* GB diffusion of Pd in the Σ5 (310)[001] symmetric tilt GB of fcc Rh: RPBE (remark: the same calculation in r2SCAN missed its lab check) Em(Pd_Rh–V_Rh) along [001] 1.07 eV, Em(Pd_Rh–V_Rh) along [1-30] 1.06 eV